Sc2InGa2N5 (R-3m)
functional: PET-OMat-S (machine-learned potential)
elastic constant C44: 85.18 GPa
Poisson's ratio (Hill): 0.275
longitudinal wave velocity of the polycrystalline aggregate: 7.181 km s⁻¹
transverse sound velocity v_t of the polycrystalline aggregate: 4.003 km s⁻¹
θ_D^el: 594.0 K

InAlO3 (Pm-3m), under an applied pressure of 2 GPa
functional: DFT-PBEsol
V/N: 9.8 A^3/atom

L10 NiPt (P4/mmm)
functional: DFT-PBEsol
remark: doubtful: it includes the strain energy of another functional's geometry
formation energy per atom: -0.07 eV atom⁻¹
expt.: Pt0.5Ni0.5 (alloy, Fm-3m): formation enthalpy = -9.264 kJ/mol (298 K, solid solution, from solid Pt and Ni)

AuBi3 (P4/mmm), under an applied pressure of 2 GPa
functional: DFT-PBE
calculated band gap: 0.00 eV

tetragonal PTO (P4mm), -1% uniaxial strain parallel to [001]
functional: LAK
calculated minimum direct energy gap: 2.733 eV

MgPtTiO4 (Imma), +2% uniaxial strain parallel to [001]
functional: DFT-PBEsol
strain energy: 1.302 meV per atom
axial stress under uniaxial loading (tensile positive): 1.914 GPa

trisodium vanadate (Na3VO4) (I-42m)
functional: DFT (r2SCAN)
V/N: 14.7 A^3/atom

lithium chloride (LiCl) (P6_3/mmc)
functional: WC
ΔE relative to the B1 phase: 102.0 meV per atom

AlCo2Ni (P2_1/m)
functional: DFT (r2SCAN)
electronic DOS in a window of about ±0.2 eV centered on the Fermi energy: 0.633 states/eV per atom
spin polarisation near the Fermi level: -42.33 %
largest atomic spin magnetic moment: 1.680 μB

Zr3SiO8 (Immm)
functional: DFT-PBEsol
hole effective mass m_h* harmonically averaged over directions: 1.712 m_0

Zn2SeTe (P3m1)
functional: Stillinger-Weber (force field)
G_VRH: 32.73 GPa
Young's modulus E in the Hill approximation: 86.16 GPa
elastic constant C11: 132.3 GPa
elastic constant C12: 63.27 GPa
elastic constant C13: 49.13 GPa
elastic constant C33: 118.7 GPa

CdZn3S2Se2 (R3m), +1.2% biaxial strain parallel to (11-20)
functional: Stillinger-Weber (force field)
V/N: 22.8 A^3/atom

TiPtSi (Pnma), +1.6% biaxial strain parallel to (001)
functional: DFT-PBE
V/N: 15.3 A^3/atom

Mo4SSe7 (P3m1), +0.8% biaxial strain parallel to (0001)
functional: optB88-vdW
remark: doubtful
electron effective mass: 0.73 m_0

BaSrFeBiO6 (F-43m), at 4 GPa
functional: optB86b-vdW
remark: not the ground state
largest atomic spin magnetic moment: 2.408 μB

rock-salt cadmium telluride (Fm-3m)
functional: PET-OMAD-S (machine-learned potential)
bulk elastic modulus: 49 GPa
expt.: bulk modulus = 68.7 GPa (6-coordinate, high-pressure phase)

L12 TiPd3 (Pm-3m)
functional: optB88-vdW
remark: doubtful
electronic DOS in a window of about ±0.2 eV centered on the Fermi energy: 0.358 states/eV per atom

AgInSn2 (P-6m2), -3% uniaxial strain parallel to [11-20]
functional: DFT (LDA)
remark: doubtful
electronic DOS in a window of about ±0.2 eV centered on the Fermi energy: 0.427 states/eV per atom
strain energy: 1.468 meV per atom

scandium aluminate (ScAlO3) (Cm)
functional: mBJ
remark: doubtful
electron effective mass: 2.04 m_0

Li2TaNbO6 (R-3)
functional: r2SCAN+rVV10
V/N: 10.5 A^3/atom

thorium tritelluride (ThTe3), two-dimensional structure
functional: DFT-PBEsol
ionization potential (IP): 5.54 eV

cesium germanium trichloride (CsGeCl3) (Pm-3m), with the lattice vectors of CsGeBr3
functional: DFT (r2SCAN)
lowest ω_opt(Γ) (< 0 if imaginary): -206.1 cm-1

RuPtNi2Si4 (Pm)
functional: DFT (r2SCAN)
mean bond length between the Ru site and its 10 nearest neighbours: 2.572 Å

Al2SeS (Pmn21)
functional: HSE06@PBE
calculated minimum direct energy gap: 2.478 eV

Ga2TeSe, two-dimensional structure, uniaxial strain ε_xx = +1%, x ∥ shortest lattice vector
functional: HSE06@PBE
remark: doubtful
ionization potential (IP): 5.96 eV

VGe2Sb (R3m)
functional: rev-vdW-DF2
formation energy per atom: 0.20 eV atom⁻¹

Ta3Nb3C4N2 (Pm), +4.5% uniaxial strain along [001]
functional: DFT (r2SCAN)
electronic DOS in a window of about ±0.4 eV centered on the Fermi energy: 0.435 states/eV per atom
strain energy: 20.44 meV per atom
axial stress under uniaxial loading (tensile positive): 12.31 GPa

GaSc3O6 (R3), +2% biaxial strain in the (0001) plane
functional: hybrid DFT (HSE06)
calculated minimum direct energy gap: 5.883 eV

Li2AsPS6 (Cm), +2% biaxial strain parallel to (100)
functional: DFT (r2SCAN)
V/N: 22.2 A^3/atom

RuFe2Pt (P4/mmm)
functional: AM05
electronic DOS in a window of about ±0.4 eV centered on the Fermi energy: 1.090 states/eV per atom
largest atomic spin magnetic moment: 2.532 μB

Ti3Pt3Ge2Si (I-4m2), +1.5% biaxial strain in the (001) plane
functional: DFT-PBE
out-of-plane strain normal to (001): -1.774 %

Al7N4P3 (R3m)
functional: PET-MAD-S 1.6 (machine-learned potential)
lowest ω_opt(Γ) (< 0 if imaginary): 63.43 cm-1